DFT results

Heusler Co$_2$MnGe
functional: r2SCAN
imaginary relative permittivity (2nk) at 633 nm: 9.9

CeNi$_2$Sn$_2$ in I4/mmm, No. 139
functional: r2SCAN
ε$_1$ at 633 nm: 0.15

tetragonal iron hemiboride
functional: r2SCAN
ε$_1$ at 633 nm: 2.3

CePuPBr$_2$ in P3m1, No. 156
functional: r2SCAN+rVV10
ε$_1$ at 633 nm: 3.8
imaginary relative permittivity (2nk) at 633 nm: 2.3

RbAgF3 in I4/mcm
functional: r2SCAN
ε$_1$ at 633 nm: -1.7
imaginary relative permittivity (2nk) at 633 nm: 0.98

La$_{10}$Sn$_4$O$_3$ in I4/mmm, No. 139
functional: r2SCAN
ε$_1$ at 633 nm: -0.13

ErPdIn in P$\bar{6}$2m, No. 189
functional: r2SCAN
ε$_1$ at 633 nm: -0.77

Ni$_3$Pt$_2$ in R$\bar{3}$m, No. 166
functional: r2SCAN
ε$_1$ at 633 nm: -19
imaginary relative permittivity (2nk) at 633 nm: 23

UTaB$_4$ in P6/mmm, No. 191
functional: r2SCAN
ε$_1$ at 633 nm: 0.38